Formula & Space group & Functional & Remark & Highest zone-center phonon frequency [cm⁻¹] \\
\hline
TaV$_{5}$C$_{4}$ & P4/m & HSE06 & without LO-TO splitting & 653 \\